First-principles data

Formula	Symmetry	Theory	Remark	Result
In₂GaBSbP₃	Pmm2, No. 25	PBEsol	doubtful: the gap is so narrow that the bands may be inverted	harmonic average of the effective mass of holes over crystal directions 0.133 mₑ
BeCdZn₂S₄	I4̄2m, No. 121	AK13	-	harmonic average of the effective mass of holes over crystal directions 0.823 mₑ
CaZn₂O₃	Immm, No. 71	PBEsol+D3	-	harmonic average of the effective mass of holes over crystal directions 1.112 mₑ
Cu₂GaAsSe₄	I4̄2m, No. 121	mBEEF	doubtful: the gap is so narrow that the bands may be inverted	harmonic average of the effective mass of holes over crystal directions 0.598 mₑ
Mg₂CdZnTeSe₃	Pmm2, No. 25	vdW-DF3-opt1	doubtful	harmonic average of the effective mass of holes over crystal directions 0.319 mₑ
RbNa₂CuO₂	Pnnm, No. 58	r2SCAN	doubtful	harmonic average of the effective mass of holes over crystal directions 4.999 mₑ
IrSnSe	P2₁/c, No. 14	r2SCAN	-	harmonic average of the effective mass of holes over crystal directions 0.345 mₑ
MgP₂	I4₁22, No. 98	LDA	-	harmonic average of the effective mass of holes over crystal directions 0.299 mₑ; Voigt–Reuss–Hill shear modulus 22.08 GPa; E_VRH 57.86 GPa; C11 58.83 GPa; C12 45.36 GPa
LaLuCu2O2Se2	P4mm	r2SCAN	-	harmonic average of the effective mass of holes over crystal directions 0.620 mₑ
GaB₄As₄Sb	Imm2, No. 44	optB88-vdW	doubtful: the gap is so narrow that the bands may be inverted	harmonic average of the effective mass of holes over crystal directions 0.224 mₑ
MgCdZn₂O₄	I4̄m2, No. 119	LDA (VWN)	doubtful: the gap is so narrow that the bands may be inverted	harmonic average of the effective mass of holes over crystal directions 0.678 mₑ
Ga₄PAs₂Sb	I4̄, No. 82	PBEsol	-	harmonic average of the effective mass of holes over crystal directions 0.080 mₑ; Voigt–Reuss–Hill shear modulus 41.45 GPa; E_VRH 103.2 GPa; C11 106.5 GPa; C12 47.90 GPa
Sc₂H₂IBr₃	P3m1, No. 156	rVV10	-	harmonic average of the effective mass of holes over crystal directions 1.041 mₑ; Voigt–Reuss–Hill shear modulus 17.61 GPa; E_VRH 45.04 GPa; C11 102.4 GPa; C12 32.10 GPa
BaAl2S2Se2	Cccm	r2SCAN	-	harmonic average of the effective mass of holes over crystal directions 0.760 mₑ
Na₃AgLi₂Sb₂	P3m1, No. 156	r2SCAN	-	harmonic average of the effective mass of holes over crystal directions 0.221 mₑ; highest phonon frequency at q = 0 for the cell used in the calculation 342.4 cm^-1
OsSb₄	C222₁, No. 20	r2SCAN	doubtful	harmonic average of the effective mass of holes over crystal directions 0.665 mₑ